An In atom (bonded to 6 O at 2.12 to 2.35 Å) in amorphous InGaZnO4 (defect-free, quenched sample 7) was studied in LAK on r²SCAN geometries (remark: such values missed their lab check, which had only other elements; a learned potential made the glass), where its quadrupole coupling C_Q of ¹¹⁵In equals 202 MHz.